| compound | system | theory | remark | theoretical bandgap shift of the undoped host with the same number of holes and a uniform compensating background [eV] | blue shift of the absorption edge of the undoped host at the same hole concentration in jellium [eV] | optical effective mass of the undoped host with the same number of holes in a jellium background [m_0] | unscreened free-carrier plasma energy of the dopant-free host under p-type jellium doping to the same carrier concentration [eV] |
|---|---|---|---|---|---|---|---|
| P-4m2 GaAlAs$_2$ doped with 1.4×10²¹ cm⁻³ Si (6.25% of the As sites) | ordered alloy, periodic array of neutral dopants, at the undoped r2SCAN lattice, no spin-orbit coupling | DFT-r2SCAN | the same calculation in HSE06 missed its lab check | 0.026 | 0.409 | 0.514 | 1.92 |